r²SCAN predicts that orthorhombic Al9Pt3Sr2 [Cmcm] has an absorption cross section per particle volume (C_abs/V) for a small sphere immersed in water, 400 to 700 nm of 8.5 μm²/μm³ and an absorption cross section per particle volume (C_abs/V) for a small sphere immersed in water, 700 to 1350 nm of 3.6 μm²/μm³.
r²SCAN gives rhombohedral Hf2IrV3 [R-3m] an absorption cross section per particle volume (C_abs/V) for a small sphere immersed in water, 400 to 700 nm of 12 μm²/μm³ and an absorption cross section per particle volume (C_abs/V) for a small sphere immersed in water, 700 to 1350 nm of 2.8 μm²/μm³.
r²SCAN predicts that tetragonal CeOPRu [P4/nmm] has an absorption cross section per particle volume (C_abs/V) for a small sphere immersed in water, 400 to 700 nm of 17 μm²/μm³ and an absorption cross section per particle volume (C_abs/V) for a small sphere immersed in water, 700 to 1350 nm of 6.4 μm²/μm³.
r²SCAN predicts that CaPdIn4 [Pmma] has an absorption cross section per particle volume (C_abs/V) for a small sphere immersed in water, 400 to 700 nm of 11 μm²/μm³ and an absorption cross section per particle volume (C_abs/V) for a small sphere immersed in water, 700 to 1350 nm of 2.9 μm²/μm³.
r²SCAN predicts that rhombohedral In2Pd3Se2 [R-3m] has an absorption cross section per particle volume (C_abs/V) for a small sphere immersed in water, 400 to 700 nm of 19 μm²/μm³ and an absorption cross section per particle volume (C_abs/V) for a small sphere immersed in water, 700 to 1350 nm of 8.1 μm²/μm³.
r²SCAN predicts that orthorhombic Nb2Pt3 [Immm] has an absorption cross section per particle volume (C_abs/V) for a small sphere immersed in water, 400 to 700 nm of 11 μm²/μm³ and an absorption cross section per particle volume (C_abs/V) for a small sphere immersed in water, 700 to 1350 nm of 4.8 μm²/μm³.
r²SCAN gives cubic CHfN3Ti3 [Pm-3m] an absorption cross section per particle volume (C_abs/V) for a small sphere immersed in water, 400 to 700 nm of 31 μm²/μm³ and an absorption cross section per particle volume (C_abs/V) for a small sphere immersed in water, 700 to 1350 nm of 5.4 μm²/μm³.
r²SCAN predicts that hexagonal HfIn2Ni4Zr [P-6m2] has an absorption cross section per particle volume (C_abs/V) for a small sphere immersed in water, 400 to 700 nm of 12 μm²/μm³ and an absorption cross section per particle volume (C_abs/V) for a small sphere immersed in water, 700 to 1350 nm of 7.8 μm²/μm³.